r2SCAN run on F interstitial in 2:1:2 (In:Ga:Zn) amorphous In-Ga-Zn oxide, charge -1, as a fluoride ion, with F bonded to Zn at 1.94 Å, Zn at 2.15 Å, In at 2.36 Å (remark: a learned potential made the glass) finished: highest harmonic wavenumber of the defect's atoms, with the host held = 370 cm-1, Bader charge of that F = -0.78 e